First-principles data

Formula; Case; Functional; Remark; ¹⁷O C_Q [MHz]
a-InGaZnO4 at a low density of 5.53 g/cm³; "O atom (bonded to 1 In, 1 Ga and 1 Zn; 2.24 Å from the defect) at interstitial H (charge -1; as a hydroxyl; nearest metals In at 2.5 Å, In at 2.7 Å, Ga at 2.9 Å, In at 3.0 Å and Ga at 3.0 Å)"; HSE06 on r2SCAN geometries; "such values missed their lab check; a learned potential made the glass; it may ionize in a larger cell; metals trap two of the electrons, and in HSE06 such forms are almost never as stable as charge +1"; 5.73